Calculated properties

AgCuF6Sc (No. 15) by r2SCAN => rms displacement along one axis at 298 K (Ag) 0.142 Å, rms displacement along one axis at 298 K (Cu) 0.130 Å, rms displacement along one axis at 298 K (Sc) 0.127 Å, rms displacement along one axis at 298 K (F) 0.158 Å